Compound  Symmetry  Case  Method  Remark  Formation energy ΔEf with the Fermi level at the center of the bandgap [eV]
monoclinic CaGe2O5  -  europium at the calcium position (Eu_Ca), optimal growth conditions for forming the defect  r2SCAN with HSE06 band edges  -  -0.61
Zn2In2S5  R3m  sulfur-site vacancy (V_S), 3a position (0, 0, 0.95), optimal growth conditions for forming this defect  r2SCAN+rVV10 with HSE06 band edges  further charges may be stable; The perfect crystal gains by a distortion that a defect or a carrier set off in another calculation, so it is probably unstable at 0 K, and these numbers are for the undistorted form  1.56
half-Heusler TiCoSb  F-43m  germanium at the antimony position (Ge_Sb), optimal growth conditions for forming the defect  r2SCAN with HSE06 band edges  -  0.08
ordered LiTa0.25Nb0.75O3  R3  lithium-on-tantalum antisite defect (Li_Ta), optimal growth conditions for forming the defect  r2SCAN with HSE06 band edges  -  3.13
ZnIn2Se2S2  P1  indium-on-zinc antisite defect (In_Zn), optimal growth conditions for forming the defect  r2SCAN+rVV10 with HSE06 band edges  -  -0.29
CuZn2AlSe4  I-42m  hydrogen interstitial (H_i), optimal growth conditions for forming the defect  r2SCAN with HSE06 band edges  -  1.99
In2AlN3  Cmc21  hydrogen interstitial (H_i), optimal growth conditions for forming the defect  r2SCAN with HSE06 band edges  -  0.66
ordered Mg0.25Cd0.75Te  P-43m  fluorine at the tellurium position (F_Te), optimal growth conditions for forming the defect  r2SCAN+rVV10 with HSE06 band edges  -  2.18